Simulation summary

r2SCAN+D3(BJ) run on In6Ga2Te5SeS2 in Cm, monoclinic (remark: doubtful: it includes the strain energy of another functional's geometry) finished: energy of formation = -0.50 eV/atom
PET-OMat-S (machine-learned potential) run on FeSeS in P2_13, cubic (remark: without LO-TO splitting) finished: top optical phonon = 363 cm-1
HSE06 run on Ca3VN3 in Cmcm, orthorhombic, (001) surface, 5.0 Å slab finished: ionization energy = 3.27 eV
PET-OMat-S (machine-learned potential) run on Cs3Au2I in P4/mmm, tetragonal finished: elastic constant C44 = 5.21 GPa, Poisson's ratio (Hill average) = 0.238
PBEsol run on V4Mo in R-3m, rhombohedral, (0001) surface, 13.0 Å slab finished: density of states within about 0.2 eV of the Fermi level = 1.529 states/eV per atom
r2SCAN run on AgAl in I4mm, tetragonal finished: lattice constant a = 4.001 Å, lattice constant c = 24.66 Å
PET-OMat-S (machine-learned potential) run on Mg5Ag4Zn in P4/mmm, tetragonal, (101) surface, 9.8 Å slab finished: surface energy = 0.94 J/m2
MVS run on YTaN2O in Ima2, orthorhombic finished: hole mass (harmonic mean over directions) = 1.479 m_e